First-principles data

1. Pt2LaGeSb (P2_1/m): r²SCAN absorption of a small sphere in water (400 to 700 nm) 16 μm²/μm³, absorption of a small sphere in water (700 to 1350 nm) 7.9 μm²/μm³
2. Ta2Ni9Ga (P4/mmm): r²SCAN absorption of a small sphere in water (400 to 700 nm) 9.5 μm²/μm³, absorption of a small sphere in water (700 to 1350 nm) 2.4 μm²/μm³
3. Pd6Mg2B (Fm-3m): r²SCAN absorption of a small sphere in water (400 to 700 nm) 19 μm²/μm³, absorption of a small sphere in water (700 to 1350 nm) 3.6 μm²/μm³
4. AgMoZr6 (I4/mmm): r²SCAN absorption of a small sphere in water (400 to 700 nm) 13 μm²/μm³, absorption of a small sphere in water (700 to 1350 nm) 4.0 μm²/μm³
5. Sn4PdSe3 (Pm): r2SCAN+rVV10 absorption of a small sphere in water (400 to 700 nm) 9.8 μm²/μm³, absorption of a small sphere in water (700 to 1350 nm) 3.4 μm²/μm³
6. Zn3Rh4Mo (P4/mmm): r²SCAN absorption of a small sphere in water (400 to 700 nm) 7.9 μm²/μm³, absorption of a small sphere in water (700 to 1350 nm) 3.3 μm²/μm³
7. Sn3Pd4LaSr2 (P-4m2): r²SCAN absorption of a small sphere in water (400 to 700 nm) 25 μm²/μm³, absorption of a small sphere in water (700 to 1350 nm) 8.0 μm²/μm³
8. MnAg3TlSe4 (P-43m): r2SCAN+rVV10 absorption of a small sphere in water (400 to 700 nm) 10 μm²/μm³, absorption of a small sphere in water (700 to 1350 nm) 8.9 μm²/μm³
9. Pd8BaAs4 (I4/m): r²SCAN absorption of a small sphere in water (400 to 700 nm) 25 μm²/μm³, absorption of a small sphere in water (700 to 1350 nm) 5.2 μm²/μm³
10. ZnIr3 (Imm2): r²SCAN absorption of a small sphere in water (400 to 700 nm) 9.5 μm²/μm³, absorption of a small sphere in water (700 to 1350 nm) 2.9 μm²/μm³
11. In2Fe2O7 (Fd-3m): r2SCAN+U absorption of a small sphere in water (400 to 700 nm) 12 μm²/μm³, absorption of a small sphere in water (700 to 1350 nm) 11 μm²/μm³
12. Ta4SiTe4 (Pbam): r2SCAN+rVV10 absorption of a small sphere in water (400 to 700 nm) 11 μm²/μm³, absorption of a small sphere in water (700 to 1350 nm) 2.8 μm²/μm³
13. Ag5PtY6 (Cmmm): r²SCAN absorption of a small sphere in water (400 to 700 nm) 34 μm²/μm³, absorption of a small sphere in water (700 to 1350 nm) 6.9 μm²/μm³
14. Ag4Se (I4/m): r²SCAN absorption of a small sphere in water (400 to 700 nm) 16 μm²/μm³, absorption of a small sphere in water (700 to 1350 nm) 6.8 μm²/μm³
15. Fe6CrGe (Pm-3): r²SCAN absorption of a small sphere in water (400 to 700 nm) 13 μm²/μm³, absorption of a small sphere in water (700 to 1350 nm) 3.8 μm²/μm³
16. Al4CuY3 (Pmmn): r²SCAN absorption of a small sphere in water (400 to 700 nm) 18 μm²/μm³, absorption of a small sphere in water (700 to 1350 nm) 5.4 μm²/μm³